{"formula": "bare TiN(100)", "case": "RuO4 adsorbed on a full inhibitor layer of methanesulfonic acid (bound by MeSO3H → CH3SO3* + ½ H2; 5.6 per nm²), less one molecule per cell,, 1.78 nm² cell", "xc": "r2SCAN+rVV10", "remark": "not checked against measurements", "ΔE_ads for the molecularly adsorbed state (negative = stable) [eV]": -4.67}
{"formula": "clean W(110)", "case": "reaction C2H6Si* → CH3* + CH3Si* at a full inhibitor layer of dichlorodimethylsilane (bound by SiMe2Cl2 → SiC2H6* + 2 Cl*; 2.0 per nm²), 1.48 nm² cell", "xc": "transition-state theory on optB88-vdW//r2SCAN+rVV10", "remark": "r2SCAN+rVV10 missed its lab check on layers' densities and losses; other bonds change too; with estimated vibrations", "Arrhenius Ea,fwd at 250 °C [eV]": 0.36, "log10 of the forward reaction rate constant in s⁻¹, T = 250 °C": 9.7, "log10 of the forward rate per site in s⁻¹ at 250 °C, ignoring the reverse reaction": 9.7}